| Formula | Space group | Case | Functional | Remark | Result |
|---|---|---|---|---|---|
| Ba₃NiTa₂O₉ | P3̄m1 | - | r²SCAN+U | - | phonon free energy at 50 K 57 meV atom⁻¹; phonon free energy at 100 K 54 meV atom⁻¹; phonon free energy at 200 K 43 meV atom⁻¹; phonon free energy at 298 K 22 meV atom⁻¹; phonon free energy at 600 K -77 meV atom⁻¹; phonon free energy at 1000 K -266 meV atom⁻¹ |
| ordered W₀.₂₅Mo₀.₇₅TeS | P6̄m2 | - | r²SCAN+rVV10 | - | phonon band center 216 cm⁻¹; ΘD from the first moment of the phonon DOS 414 K; largest phonon band gap 29 cm⁻¹; zero-point energy (ZPE) 40.1 meV atom⁻¹; specific heat cv at 298 K 0.243 J g⁻¹ K⁻¹ |
| Li₂B₁₀H₁₀ | P6₄22 | negative charge carriers (e⁻) | r²SCAN + spin-orbit coupling | - | maximum S²σ/τ at 300 K 5.7 ×10¹⁰ W/(m K² s); maximum S²σ/τ at 600 K 5.9 ×10¹⁰ W/(m K² s); maximum S²σ/τ at 900 K 5.4 ×10¹⁰ W/(m K² s) |
| Sr₄MnTiO₈ | Cmmm | - | r²SCAN+U | without LO-TO splitting | ω_max(Γ) 803 cm⁻¹ |
| RaFe₂Se₄ | I4/m | - | r²SCAN+rVV10 | - | square root of the per-axis mean-square displacement (MSD) of Ra at 0 K 0.045 Å; square root of the per-axis mean-square displacement (MSD) of Fe at 0 K 0.045 Å; square root of the per-axis mean-square displacement (MSD) of Se at 0 K 0.047 Å |
| Ba₃AlN₃ | P6₃/m | - | r2SCAN | without LO-TO splitting | ω_max(Γ) 700 cm⁻¹ |
| ordered Na₀.₅Li₂.₅Sn₂ | R3m | - | r²SCAN + spin-orbit coupling | The undoped crystal's own electrons and holes change the coefficient by 10 μV/K or more up to 10²¹ per cm³ at 300 K, up to 10²¹ at 600 K and up to 10²¹ at 900 K, and the second set's often at heavier doping and lower temperature too. Those values, of which some even have their sign reversed, hang on the overlap, and on giving electrons and holes the same relaxation time. r2SCAN can close a real gap. HSE06 gives these bands no gap | intrinsic carrier density at 300 K 1.2e+21 cm⁻³; intrinsic carrier density at 600 K 1.3e+21 cm⁻³; intrinsic carrier density at 900 K 1.3e+21 cm⁻³ |
| Na₃RhCl₆ | P3̄1c | hole transport | r²SCAN + spin-orbit coupling | The holes are so heavy that they may hop rather than move in bands, which the calculation assumes | thermopower S with 1e+18 carriers/cm³ at 600 K 803 μV/K; thermopower S with 1e+19 carriers/cm³ at 600 K 605 μV/K; thermopower S with 1e+20 carriers/cm³ at 600 K 406 μV/K; thermopower S with 1e+21 carriers/cm³ at 600 K 204 μV/K |
| GaAl2Sb3 | Cc | - | r²SCAN+rVV10 | - | maximum phonon frequency 333 cm⁻¹; zone-center wavenumber νLO of the highest longitudinal mode 329 cm⁻¹; phonon band center 182 cm⁻¹; ΘD from the first moment of the phonon DOS 350 K; largest phonon band gap 79 cm⁻¹; zero-point energy (ZPE) 33.9 meV atom⁻¹ |
| FeB₄ | Pnnm | - | r2SCAN | - | mean linear CTE at 300 K 6.1 ppm/K; mean CLTE, 300 K to 1000 K 8.7 ppm/K; full-QHA average linear expansion coefficient α at 300 K 6.3 ppm/K; Grüneisen parameter γ at 300 K 1.41; thermal pressure coefficient at 300 K 4.9 MPa/K; volumetric expansion from zero-point vibrations relative to the static lattice 1.14 % of volume |
| TiFe4Si3 | P4/mmm | at 300 K | r2SCAN | - | median heat-carrier MFP 35 nm; median phonon group velocity (heat-carrying modes) 3.9 km s⁻¹; median τ of heat-carrying phonons 11 ps |
| ordered MgHf₀.₅Ti₀.₅N₂ | P2/m | hole transport | r²SCAN + spin-orbit coupling | The undoped crystal's own electrons and holes change the coefficient by 10 μV/K or more up to 10¹⁸ per cm³ at 900 K, and the second set's often at heavier doping and lower temperature too. Those values hang on the gap, and on giving electrons and holes the same relaxation time. r2SCAN usually makes a gap too narrow. HSE06 gives these bands a gap of 1.54 eV | thermopower S with 1e+18 carriers/cm³ at 600 K 624 μV/K; thermopower S with 1e+19 carriers/cm³ at 600 K 429 μV/K; thermopower S with 1e+20 carriers/cm³ at 600 K 250 μV/K; thermopower S with 1e+21 carriers/cm³ at 600 K 122 μV/K |
| Ni4Mo4O17(O2) | P1 | - | r²SCAN+U | - | magnetization M 0.00 μB/atom |
| PbReO₄Cl | Pmn2₁ | - | r2SCAN | - | formation energy from the elements -1.68 eV atom⁻¹ |
| Sr₃CaGe₂ | Ibam | - | HSE06 | - | optical permittivity ε_opt 11.9; refractive index 3.45; birefringence δ 0.150; sub-gap reflectivity R 0.303; αe 38.4 Å³ per formula unit |
| Ni₅Ge₃ | C2/c | - | PBEsol | - | critical temperature for superconductivity with Coulomb parameter μ* = 0.10 0.28 K; critical temperature for superconductivity with Coulomb parameter μ* = 0.16 0.00 K |